Computed values

K3Rb3H4Cl2 (C2) by GGA-PBEsol -> lowest optical phonon at the zone centre (negative if imaginary) 45.35 cm⁻¹, mean electronic relative permittivity 2.678, long-wavelength refractive index (mean over directions) 1.637
Zr6PdBi2 (P-62m) by SevenNet-0 (machine-learned potential) -> lowest optical phonon at the zone centre (negative if imaginary) 43.24 cm⁻¹
TiCoPtAl (F-43m, #216) by GGA-PBEsol -> lowest optical phonon at the zone centre (negative if imaginary) 134.0 cm⁻¹
Cu4Cd3PbBi4 (P-43m, #215) by PET-OMAD-S (machine-learned potential) -> lowest optical phonon at the zone centre (negative if imaginary) 42.45 cm⁻¹
Hf2LiNi3Al2 (P3m1, #156) by MACE-MPA-0 (machine-learned potential) -> lowest optical phonon at the zone centre (negative if imaginary) 80.27 cm⁻¹
NbMo4Co (F-43m, #216) by r²SCAN (remark: not the ground state; doubtful) -> lowest optical phonon at the zone centre (negative if imaginary) -127.0 cm⁻¹
RuMo5Cu2 (P-6m2) by PET-OMat-S (machine-learned potential) -> lowest optical phonon at the zone centre (negative if imaginary) -48.03 cm⁻¹
Pt3Cu5 (P4mm) by EAM (force field) -> lowest optical phonon at the zone centre (negative if imaginary) 92.34 cm⁻¹